* F at the Σ9 (221)[1-10] symmetric tilt boundary in face-centred cubic Ir, Ir-site substitution, solute areal density 4.51 nm⁻²: DFT-r2SCAN (remark: the solute changed the boundary's structure) closest F-Ir approach 2.06 Å, Q_Bader of solute F -0.66 e, segregation-induced normal expansion of the grain boundary, relative to the undecorated boundary -0.19 Å